Crystal, Space group, Functional, Density [g/cm³]
PdMgLa2O6, R-3, r2SCAN, 6.84
Tb5Si3B, P63/mcm, r2SCAN, 7.25
RhTiGe, Ima2, r2SCAN, 8.28
C12H12EuNaO12, C2221, r2SCAN+rVV10, 2.24
CsScP2Se7, C2, r2SCAN+rVV10, 4.09
Pt9RhNi2, P4/mmm, r2SCAN, 18.8
Bi3Pd4MgSr2, P-4m2, r2SCAN+rVV10, 8.62
ZnPd3Ca2As4, P-4m2, r2SCAN, 6.62